Calculated properties

1. gaseous V(NtBu)F3⁻, doublet, anion of: (tert-butylimido)trifluorovanadium: ωB97X-D3(BJ) lowest Hirshfeld spin population on a single F atom 0.01, maximum Hirshfeld net spin (α − β) at any one fluorine centre 0.04